When AlAs (F-43m) (under (001)[110] shear, all other stress components relaxed) is calculated with DFT-r2SCAN, the Al-As bond length (most elongated bond of this type) under a shear strain of 17.5% is 2.565 angstrom, the Al-As bond length (most elongated bond of this type) under a shear strain of 21% is 2.595 angstrom, the Al-As bond length (most elongated bond of this type) under a shear strain of 24.5% is 2.629 angstrom, the Al-As bond length (most elongated bond of this type) under a shear strain of 28% is 2.669 angstrom, the Al-As bond length (most elongated bond of this type) under a shear strain of 31.5% is 2.721 angstrom and the Al-As bond length (most elongated bond of this type) under a shear strain of 35% is 2.778 angstrom.